First-principles data

formula; space group; system; functional; isotropic hyperfine parameter a for ¹⁷O [MHz]; anisotropic ¹⁷O hyperfine coupling constant b (A∥ = a + 2b) [MHz]; ¹⁷O quadrupole coupling constant [MHz]; N↑ − N↓ in the atom's Voronoi cell [electrons]
alpha-Al2O3; R-3c; Os on Al's site, charge +2, spin 3/2, about C3 symmetry, nucleus: O with 3 Al at 1.90 to 2.07 Å and 1 Os at 1.91 Å, 1.91 Å from the atom with the most spin, mean of 3 alike; DD-PBE0 on HSE06 geometries; -4.88; 5.05; -3.77; 0.170
monoclinic hafnium oxide; P21/c; C_O-Sc_Hf complex, charge 0, spin 1/2, on the O site with 3 Hf at a mean 2.08 Å, about C1 symmetry, nucleus: O with 1 C at 1.39 Å, 1 Sc at 2.11 Å and 2 Hf at 2.23 to 2.73 Å, 1.39 Å from the atom with the most spin; DD-PBE0 on HSE06 geometries; -12.6; -18.6; -8.02; 0.112
baddeleyite (zirconia); -; Ta_Zr-H_i complex, charge -1, spin 1/2, about C1 symmetry, nucleus: O with 2 Zr at 2.02 to 2.11 Å, 1 Ta at 2.09 Å and 1 H at 2.15 Å, 2.09 Å from the atom with the most spin; PBEsol on HSE06 geometries; 2.08; -2.22; -1.89; 0.030